Computed values

1. Ga2TeSe2 (I4_1md, tetragonal), nitrogen on the tellurium site (N(Te)): r2SCAN+rVV10 with HSE06 band edges emission bandwidth at 300 K for electron capture by a center of charge 0 0.36 eV